A sheet of In2SeS (P63mc, hexagonal) (1 layer thick) was studied in DFT-LDA (remark: doubtful: it includes the strain energy of another functional's geometry), where its formation energy equals -0.5 eV per atom.